Task: estimate the r2SCANh result for Ag2 Ga1 In1 O4 in P2/m.
Answer: calculated energy band gap 1.5 eV

Task: estimate the LDA result for As2 Pt1 in P-3m1 (started as C2/m).
Answer: density of states within about 0.4 eV of the Fermi energy 0.440 states/eV per atom

Q: What does PBEsol give for Ga3 N4 Y1 in Amm2?
A: The crystal density is 5.678 g cm⁻³, the avg. NN distance r_NN is 1.981 Å, the cell length a is 3.310 Å, the b lattice parameter is 6.704 Å, the unit cell dimension c is 9.332 Å and the average distance from the Y site to its 4 nearest neighbors is 2.164 Å.

Q: What does SevenNet-0 (machine-learned potential) give for LaAlSi in I41md (+2.4% biaxial strain in the (001) plane, other dimensions held)?
A: The strain energy is 12.20 meV per atom and the ⟨σ_∥⟩ (tension positive) is 3.300 GPa.

Task: estimate the PET-OMat-S (machine-learned potential) result for ordered Zr0.5Ti0.5N in R-3m (at 5 GPa).
Answer: V/N 11 Å3/atom

Q: What does WC give for In1 N1 (-2.4% biaxial strain in the (11-20) plane)?
A: The strain energy is 12.03 meV per atom and the ⟨σ_∥⟩ (tension positive) is -4.935 GPa.

Q: What does PBE give for VMoN2 in P-6m2 (+1% biaxial strain in the (0001) plane)?
A: The V/N is 10 Å3/atom.

Q: What does LDA give for SnSi4C5 in R3m?
A: The conduction-band effective mass is 0.31 m0.